| Compound | Space group | Functional | N(E_F) [per eV per atom] |
|---|---|---|---|
| BaLa2VN4 | Cmcm | DFT (r2SCAN) | 0.40 |
| Sm2CdGe2 | P4/mbm | DFT (r2SCAN) | 0.32 |
| PtZn2 | Cmcm | DFT (r2SCAN) | 0.21 |
| CaMgPtIn | Amm2 | DFT (r2SCAN) | 0.36 |